DFT results

| compound | symmetry | system | theory | result |
|---|---|---|---|---|
| NaCuBrI | P3m1 | (11-20) surface, 6.5 Å film | HISS | ionization energy 6.79 eV |
| GaInBP3 | Cm, monoclinic | - | GGA-PBEsol | mean electron effective mass 0.35 m_e |